Calculated properties

## luzonite Ga<sub>3</sub>AlAs<sub>4</sub>, substitutional Ba on the Al site, chemically ordered alloy
DD-RSH-CAM results
remark: this method missed its lab check
highest stable charge state: 1 e
q<sub>min</sub> (lowest stable charge state): -1 e

## Mg<sub>3</sub>CdTe<sub>4</sub> (P-43m), substitutional P on the Mg site, chemically ordered alloy
r2SCAN+rVV10 with HSE06 band edges results
remark: a charge may not be stable
highest stable charge state: 2 e
q<sub>min</sub> (lowest stable charge state): -2 e

## HfZrO<sub>4</sub> (P-1), substitutional Sr on the Zr site, chemically ordered alloy
DD-RSH-CAM results
remark: a further charge may be stable
highest stable charge state: 1 e
q<sub>min</sub> (lowest stable charge state): -2 e